Ca2AsH (P4/mmm, no. 123), Va_{H}^{0} center, 32-atom cell | GGA-PBEsol | mean outward shift of the defect site's first shell of neighbours: 0.042 Å | largest shift of a host atom: 0.042 Å
Sc3InN4 (I4/mmm, no. 139) | GGA-PBEsol | theoretical widest gap near the Fermi level: 0.551 eV | theoretical gap between filled and empty levels: 0.551 eV
GeSiO4 (F222, no. 22) | GGA-PBEsol | highest zone-centre vibration of the computed cell: 876.1 cm⁻¹
GaP (I-4m2), Sn substituting for Ga, under +2.4% of biaxial strain in the (001) plane, 1 in 16 | GGA-PBEsol | lattice constant a: 3.936 Å | lattice constant c: 5.344 Å | mean distance from the doped site to its 4 nearest neighbours: 2.528 Å | change in volume per atom: 0.503 %